Computed values

GeTe (germanium telluride), 2D form, strained +2% along both in-plane axes
functional: WC
E$_{vac}$ − E$_{VBM}$: 4.37 eV

Sb2SeTe2, sheet, +1.2% biaxial strain in its plane
functional: DFT-LDA
remark: doubtful
E$_{vac}$ − E$_{VBM}$: 5.22 eV

WMoS$_{2}$Se$_{2}$, 2D form, strained +2.25% along both in-plane axes
functional: PW91
E$_{vac}$ − E$_{VBM}$: 5.50 eV

SnS (tin monosulfide), 2D form
functional: DFT (PBE)
E$_{vac}$ − E$_{VBM}$: 4.41 eV

WSSe, 2D form, strained +3.2% along both in-plane axes
functional: DFT (PBE)
remark: doubtful
E$_{vac}$ − E$_{VBM}$: 4.93 eV

TiSnS$_{4}$, 2D form
functional: rVV10
E$_{vac}$ − E$_{VBM}$: 6.51 eV

BiSbSeTe2, sheet
functional: HSE06@PBE
remark: doubtful
E$_{vac}$ − E$_{VBM}$: 5.39 eV

MoSe2, sheet
functional: r2SCAN meta-GGA
E$_{vac}$ − E$_{VBM}$: 5.58 eV